We ran BEEF-vdW on P_Co in PtCoO₂ (R-3m) (1 in 7) and found that its density of states within about 0.4 eV of the Fermi energy is 0.441 states/eV per atom, its spin polarization P close to the Fermi level is 31.73 %, its net spin magnetisation per cell is 1.776 μ_B and its largest local magnetic moment (spin contribution) is 0.261 μ_B. When imiterite Ag₂HgS₂ is calculated with r2SCAN meta-GGA, the theoretical band gap is 0.88 eV. We ran WC on RhPdNiAl (F-43m) and found that its density of states within about 0.4 eV of the Fermi energy is 1.145 states/eV per atom, its spin polarization P close to the Fermi level is -49.37 % and its largest local magnetic moment (spin contribution) is 0.634 μ_B. When a neutral F vacancy in Fr3IrF6 (Fm-3m) (30-atom cell) is calculated with DFT (PBEsol), the theoretical widest DOS gap near the Fermi level EF is 1.051 eV and the theoretical energy separation between the highest filled and lowest empty states is 0.200 eV.